DFT results

With rVV10, we obtain for Tl$_2$HfSe$_3$ (space group #11) (remark: doubtful) a mean electron effective mass of 0.62 electron masses.
Calculations on the (010) surface of NaNiO2 (space group P21/c) (4.5 Å film) with r²SCAN+rVV10 (remark: doubtful: it includes the strain energy of another functional's geometry) yield a surface energy of 1.45 J/m².
Calculations on the (100) surface of In4AlAs2Sb3 (space group Imm2) (4.4 Å film) with HSE06 yield a calculated band gap of 1.60 eV.
With HSE06+D3, we obtain for Sn$_3$S$_5$Se (space group #8) a calculated band gap of 1.98 eV.
Calculations on the point defect Sn$_{Sb}$ in Fr$_5$AgSb$_2$ (space group #166) (1 in 8) with mTASK yield a net spin moment of the cell of 1 μB and a largest spin moment on one atom of 0.265 μB.
With PBEsol, we obtain for the Zr$_3$O(10$\bar{1}$0) surface (space group #167) (4.8 Å film) a work function of 3.23 eV.
Calculations on the ordered YTe$_{0.5}$Se$_{0.5}$(11$\bar{2}$0) surface (space group #194) (4.1 Å film) with PBEsol yield a work function of 3.68 eV.
With r2SCAN, we obtain for Ti4O5 (space group I4/m) a lattice constant a of 6.596 Å and a lattice constant c of 4.144 Å. In experiments on it, a = 6.632, c = 4.156 Å (tetragonal, phase stable below 720 C, X-ray diffraction).
With r2SCAN, we obtain for the (010) surface of Y8ZnAl2 (space group C2/m) (7.6 Å film) a density of states within about 0.2 eV of the Fermi level of 1.185 states/eV per atom.
With HISS+SOC, we obtain for the (010) surface of MgHg2SeTe2 (space group Cm) (9.0 Å film) an ionization potential of 5.99 eV.
Calculations on the point defect Al$_{Zn}$ (site 2 of 2) in MgBe$_2$Zn$_2$S$_5$ (space group #160) (1 in 6) with PBEsol (remark: doubtful) yield a net spin moment of the cell of 0.000 μB and a largest spin moment on one atom of 0.000 μB.
Calculations on the YNbN$_2$(11$\bar{2}$0) surface (space group #194) (4.7 Å film) with LDA yield a density of states within about 0.2 eV of the Fermi level of 0.577 states/eV per atom.
With HSE06, we obtain for the neutral point defect V$_{Ti}$ in Ti$_2$MoAl (space group #123) (32-atom cell) a density of states within about 0.4 eV of the Fermi level of 0.569 states/eV per atom.
Calculations on Y3Sc3In2N8 (space group Pm) with HSE06 yield a calculated widest gap near the Fermi level of 1.589 eV and a calculated gap between filled and empty levels of 1.589 eV.
Calculations on P substituting for N in Sc3N2 (space group P-3m1) (1 in 14) with r²SCAN-L yield a density of states within about 0.4 eV of the Fermi level of 0.400 states/eV per atom.
Calculations on AgAs2 (space group P21/c) with r2SCAN yield a lattice constant a of 6.410 Å, a lattice constant b of 5.495 Å, a lattice constant c of 8.441 Å, a density of 6.237 g/cm³, a mean distance to the nearest neighbour of 2.486 Å and a β of the conventional cell of 112.6 °.